DFT results

Formula, Case, Theory, Remark, ¹¹⁵In quadrupole coupling C_Q (eQV_zz/h) [MHz], Asymmetry parameter η of the electric field gradient tensor
amorphous In-Ga-Zn oxide (In:Ga:Zn = 2:3:1), "In atom (bonded to 6 O at 2.08 to 2.30 Å), defect-free, quenched sample 5", r2SCAN, "such values missed their lab check, which had only other elements; a learned potential made the glass; the sign means little, as η is near 1", -257, 0.90